{"compound": "near-interfacial H_i defect in an a-HfO₂/a-In₂O₃ stack", "system": "1.7 Å from interface 2 in a-In₂O₃, bonded to 1 O for q = +1 and to 2 In for q = -1", "method": "hybrid DFT (HSE06)", "remark": "one site in one model; one charge is only metastable; this method missed its lab check", "defect level (+1/-1) above EV of a-In₂O₃ [eV]": 3.81, "depth of the (+1/-1) defect level below the conduction band edge of amorphous In₂O₃ [eV]": -1.77, "defect level (+1/-1) above EV of a-HfO₂ [eV]": 3.84, "depth of the (+1/-1) defect level below the conduction band edge of amorphous HfO₂ [eV]": 1.72}